- GaEt3 adsorbed on bare Mo(110), coverage 0.89 × 10¹⁴ cm⁻², molecular state: vdW-DF2 (remark: at best metastable, as a reacted form is lower in r2SCAN+rVV10) shortest bond from adsorbate Ga to surface Mo 2.86 Å
- atomic Si adsorbed on Si-terminated TiSi(210) (axes b < c < a): rev-vdW-DF2 d_min(Si_ads-Si_surf) 2.29 Å, shortest Si–Ti bond length between adsorbate and surface 2.81 Å
- gaseous Ti(NHMe)(OMe)3, name: trimethoxo(methylamido)titanium: ωB97M-V without VV10//ωB97X-D3(BJ) μ_tot 0.70 D
- amorphous WO3 surface bearing 4.1 OH groups per square nanometer, a model of the native oxide on W metal, reaction butanal → C4H7O* + H* (as an enolate), 1.46 nm² supercell: optB88-vdW//r2SCAN+rVV10 (remark: not checked against measurements; one patch of a glass that a learned potential made) ΔEr for forming the adsorbed products from the non-interacting reactants -0.36 eV
- SiMe3(NMe2) adsorbed on bare MgO(100), coverage 0.71 × 10¹⁴ cm⁻², molecular state: r2SCAN+rVV10 slab deformation energy 0.11 eV, molecular deformation energy on adsorption 0.25 eV, interaction energy of adsorbate and substrate frozen in their adsorbed geometries -1.23 eV, non-local van der Waals contribution to the adsorption energy -0.48 eV
- gas-phase ion-pair formation e⁻ + GaMe3(C2H4) → GaMe2(C2H4)⁺ + CH3⁻ + e⁻: CCSD(T)//ωB97X-D3(BJ) (remark: not checked against measurements) thermochemical threshold Eth(0 K) 8.64 eV
- melt-quenched amorphous InGaZnO4 (quench rate 270 K/ps), In atom (neighbours O at 2.10, 2.11, 2.12, 2.12 and 2.29 Å; nearest metal Ga at 3.33 Å; 2.24 Å from the defect) at an O vacancy (charge +2; the missing O was bonded to 3 In and 1 Ga; nearest metals In at 2.0 Å, In at 2.2 Å, Ga at 2.8 Å, In at 2.8 Å and In at 3.5 Å): r2SCAN ΔSCF (remark: not checked against measurements; a learned potential made the glass; the structure isn't a minimum in HSE06; includes a lasting rearrangement of the glass; without the cell's charged background, about 0.2 eV higher per unit of positive charge) core-electron binding energy shift ΔCEBE of In 3d from the In mean in the defect-free film 0.18 eV
- gaseous RuI(CO)3, name: tricarbonyliodoruthenium: PBE0-D3(BJ)//ωB97X-D3(BJ) (remark: not checked against measurements) vertical ionization energy 8.46 eV, IE_ad 7.86 eV, adiabatic electron affinity 2.83 eV
- cyclo[CH(SiI)CHCHCHCH] on Ni-terminated δ-Ni2Si(100) (axes b < a < c): rev-vdW-DF2 (remark: this method missed its lab check) E_form using HI, SiH4, CH4 and H2 gases as references 2.40 eV
- pre-reaction complex of the gas-phase protolysis MoOF4 + HCOOH → MoO(HCOO)F3 + HF, calculated as a singlet: PBE0-D3(BJ)//ωB97X-D3(BJ) (remark: not checked against measurements) H_rel (298 K, separated reactants as zero) -71.1 kJ/mol
- N-covered Al(110) at a coverage of 2.2 N atoms/nm², starting from the clean surface, 0.90 nm² surface cell: r2SCAN+rVV10 (remark: a rebuilt layer, which a real surface needn't reach) number of broken back bonds per cell 3
- aqueous cleavage of the Si-O bond of Si(CH3)3-OSiH3 (a cluster model of a low-k organosilicate) by H2O2 (keeping its O-O bond), 3 additional explicit water molecules, 1 M etchant, associative mechanism: PBE0-D3(BJ)/SMD//B3LYP-D4 (remark: this method missed its lab check) free energy of the pre-reaction complex with respect to the isolated reactants at 25 °C 27.6 kJ/mol, Gibbs free energy of the intermediate (adduct) relative to the separated reactants at 25 °C 136.7 kJ/mol, relative Gibbs energy of the post-reaction complex (25 °C, separated reactants as zero) 41.8 kJ/mol
- gaseous TiCl(OMe)2, name: chlorodimethoxotitanium: CCSD(T)//ωB97X-D3(BJ) (remark: not checked against measurements; a ground state's spin is unsure) adiabatic electron affinity 0.44 eV, vertical photodetachment energy of the anion 0.95 eV
- a-SiO2 with an OH site density of 4.1 sites/nm², dichlorobis(cyclopentadienyl)hafnium adsorbed, surface cell area 1.45 nm², p = 10 Pa: transition-state theory on HSE06-D3(BJ)//r2SCAN+rVV10 (remark: not checked against measurements; one patch of a glass that a learned potential made; the reference surface relaxed to a lower form; the slab has a lower form) log10 θeq of the intact molecule at 250 °C, neglecting reactions -0.8
- a shorted capacitor of wurtzite GaN (0001) between Ti-ended TiN(111) electrodes, 8 cation planes thick, rock-salt TiN strained to fit the film, abrupt single-domain model, at the interface that the polarization points away from: r2SCAN+rVV10 (remark: not checked against measurements; the electrode is strained by up to 6.6%) interfacial N–Ti contact density (N in the film, Ti in the electrode) 11.4 per nm², min. contact length (film N to electrode Ti) 2.01 Å, mean interfacial bond length between film N and electrode Ti 2.01 Å, interfacial Ga–Ti contact density (Ga in the film, Ti in the electrode) 34.2 per nm², min. contact length (film Ga to electrode Ti) 3.21 Å, mean interfacial bond length between film Ga and electrode Ti 3.22 Å
- the aqueous oxidation of the Si-H bond of Si(SiH3)3-H (a cluster model of silicon) by HOCl, 3 further explicit waters, etchant at 1 mol/L, one-step oxidation: DLPNO-CCSD(T)/CBS//B3LYP-D4 plus ωB97M-V/SMD solvation (remark: this method missed its lab check; the change with temperature is unreliable; B3LYP-D4 and ωB97M-V disagree, so the saddle may be misplaced) log10 of the per-bond transition state theory rate in s⁻¹ at 80 °C in 1 M etchant -7.2
- bare Pt(111), MoO2Cl2 adsorbed on a full inhibitor layer of aniline (bound by aniline → aniline*; 1.8 per nm²), 1.67 nm² cell: transition-state theory on optB88-vdW//r2SCAN+rVV10 (remark: not checked against measurements; with estimated vibrations) molecular desorption activation energy from the local Arrhenius slope at 400 °C 1.20 eV, log10 of the rate constant for non-dissociative desorption in s⁻¹ at 250 °C 5.8, log10 of the rate constant for non-dissociative desorption in s⁻¹ at 400 °C 8.4, log10 of the rate constant for non-dissociative desorption in s⁻¹ at 550 °C 10.0
- Os (P6_3/mmc, #194), Cu dissolved: RPBE on r2SCAN geometries (remark: the same calculation in r2SCAN missed its lab check on differences between solutes) activation energy for vacancy-mediated diffusion at equilibrium, referenced to the most stable site 5.47 eV
- reactant complex (RC) for MoOF4 + Si(OH)(OSiH3)3 → MoO(OSi(OSiH3)3)F3 + HF in the gas phase, singlet; second reactant: a molecular model of a lone silanol; surface modeled: silica: r2SCAN-D4//ωB97X-D3(BJ) (remark: not checked against measurements) H_rel (298 K, separated reactants as zero) -72.6 kJ/mol
- bare TiN(100), reaction IiPr → C9H15N2* + H* (by C-H scission, with the H going to the surface's N; IiPr = 1,3-diisopropylimidazol-2-ylidene), 1.16 nm² cell: RPBE//r2SCAN+rVV10 (remark: r2SCAN+rVV10 missed its lab check on barriers; crowded by its periodic images) activation energy Ea referenced to the adsorbed state 1.37 eV, apparent activation energy relative to the separated reactants 1.48 eV
- As–I bond scission on electron attachment to gas-phase AsI giving As⁻ and neutral I: B2GP-PLYP-D3(BJ)//ωB97X-D3(BJ) (remark: not checked against measurements) thermochemical threshold Eth(0 K) 1.36 eV
- Si(001)-(2×1):H surface with SB steps of the rebonded type, bare only at the reaction site, reaction CH3* + H* → CH4(g) (recombinative desorption) at two neighbouring rebonded atoms at a step's foot (Si-CH3 and Si-H), 4.73 nm² surface cell: rev-vdW-DF2//r2SCAN+rVV10 (remark: not checked against measurements; a state with two lone dangling bonds may have a lower, spin-polarized form) reaction energy ΔEr to the isolated products 2.07 eV, reaction energy ΔE before by-product desorption, products adsorbed 1.94 eV, desorption energy of the volatile product 0.13 eV
- gas-phase ion-pair formation e⁻ + MgCp(SMe) → Mg(SMe)⁺ + Cp⁻ + e⁻: PBE0-D3(BJ)//ωB97X-D3(BJ) (remark: not checked against measurements) thermochemical threshold Eth(0 K) 8.82 eV
- NbReSi (Ima2, #46), geometry optimized at the r²SCAN level, axis convention c < a < b: PBEsol vF (Fermi-surface average) 2.06 ×10⁵ m/s